Q: What does rev-vdW-DF2 give for η-Mo₄O₁₁ (remark: has imaginary modes)?
A: The minimum Mo-O distance is 1.759 angstrom and the nearest-neighbour O-O distance is 2.670 angstrom.

Q: What does ωB97X-D3(BJ) give for gaseous MoOCl(OiPr)⁻ (doublet, anion of: chloro(isopropoxo)oxomolybdenum)?
A: The minimum center–ligand bond length r(Mo–O) is 1.677 angstrom, the max. central atom-ligand distance d(Mo-O) is 1.940 angstrom, the d(Mo–Cl) is 2.353 angstrom, the θ_min(Cl–Mo–O) is 118 deg, the largest Cl–Mo–O bond angle is 119 deg and the O–Mo–O angle is 123 deg.